{"compound": "Nb2Ta4N3", "space_group": "C2/m, monoclinic", "method": "LDA", "remark": "doubtful: it includes the strain energy of another functional's geometry", "formation energy from the elements [eV per atom]": -1.2}
{"compound": "KLiTaNbO6", "space_group": "R3", "method": "MACE-MPA-0 (machine-learned potential)", "formation energy from the elements [eV per atom]": -2.7}
{"compound": "Ir3Ti3GeSi2", "space_group": "P-62m, hexagonal", "method": "RPBE", "remark": "doubtful: it includes the strain energy of another functional's geometry", "formation energy from the elements [eV per atom]": -0.8}
{"compound": "MoSiC2", "space_group": "P3m1, trigonal", "method": "r²SCAN", "formation energy from the elements [eV per atom]": 0.1}
{"compound": "LiTmLa2Ni3", "space_group": "Cmcm", "method": "PBE", "formation energy from the elements [eV per atom]": -0.3}
{"compound": "Nb4Ta2AsP5", "space_group": "Imm2, orthorhombic", "method": "LDA", "remark": "doubtful: it includes the strain energy of another functional's geometry", "formation energy from the elements [eV per atom]": -1.0}
{"compound": "ZrTi3Ge4Si4", "space_group": "C2", "method": "PBEsol", "formation energy from the elements [eV per atom]": -0.6}
{"compound": "ordered In0.5Ga0.5S0.5Te0.5", "space_group": "Fmmm, orthorhombic", "method": "optB88-vdW", "formation energy from the elements [eV per atom]": -0.4}
{"compound": "SrCaSn2O6", "space_group": "Fm-3m", "method": "rSCAN", "remark": "doubtful: it includes the strain energy of another functional's geometry", "formation energy from the elements [eV per atom]": -2.4}
{"compound": "SnHf2WS8", "space_group": "C2/m, monoclinic", "method": "PBE", "formation energy from the elements [eV per atom]": -1.0}
{"compound": "Ni3PdGeSi3", "space_group": "Pm, monoclinic", "method": "MACE-MPA-0 (machine-learned potential)", "formation energy from the elements [eV per atom]": -0.5}
{"compound": "TiLuSeO6", "space_group": "P312, trigonal", "method": "MACE-MPA-0 (machine-learned potential)", "formation energy from the elements [eV per atom]": -2.4}
{"compound": "c-BN", "experiment": "formation enthalpy = -266.8 kJ/mol, or -1.383 eV/atom (cubic (c-BN), 298 K, fluorine combustion calorimetry)", "method": "MS2", "formation energy from the elements [eV per atom]": -1.3}
{"compound": "AlTlSSe", "space_group": "P4/mmm, tetragonal", "method": "PBEsol", "remark": "doubtful: it includes the strain energy of another functional's geometry", "formation energy from the elements [eV per atom]": -0.3}
{"compound": "wurtzite BeS", "space_group": "P63mc", "experiment": "BeS (F-43m): formation enthalpy = -55.8 kcal/mol (298 K)", "method": "PET-OMAD-S+D3(BJ) (machine-learned potential)", "formation energy from the elements [eV per atom]": -1.2}
{"compound": "ordered Ta0.5Nb0.5Mo3", "space_group": "P4/mmm, tetragonal", "method": "PET-OMat-S (machine-learned potential)", "formation energy from the elements [eV per atom]": 0.2}
{"compound": "wurtzite ZnO", "experiment": "formation enthalpy = -348.28 kJ/mol (298.15 K)", "method": "SevenNet-0+D3(BJ) (machine-learned potential)", "formation energy from the elements [eV per atom]": -1.5}
{"compound": "Ir5Ce", "space_group": "P6/mmm, hexagonal", "method": "MACE-MPA-0 (machine-learned potential)", "formation energy from the elements [eV per atom]": -0.4}
{"compound": "In4Se3S", "space_group": "P-6m2", "method": "r2SCAN+D3(BJ)", "formation energy from the elements [eV per atom]": -0.7}
{"compound": "GaSc3O6", "space_group": "R32, rhombohedral", "system": "R32 order with 50% unlike pairs", "method": "LDA", "formation energy from the elements [eV per atom]": -3.5}
{"compound": "ReMo2S6", "space_group": "P3m1, trigonal", "method": "PBE+D3(BJ)", "formation energy from the elements [eV per atom]": -0.8}
{"compound": "HgCd2STe2", "space_group": "P3m1, trigonal", "method": "RPBE", "formation energy from the elements [eV per atom]": -0.3}
{"compound": "Ge2ScSb3Se8", "space_group": "C222, orthorhombic", "method": "PBEsol", "formation energy from the elements [eV per atom]": -0.4}
{"compound": "NdNi2Si", "space_group": "P63/mmc", "method": "PBE", "formation energy from the elements [eV per atom]": -0.6}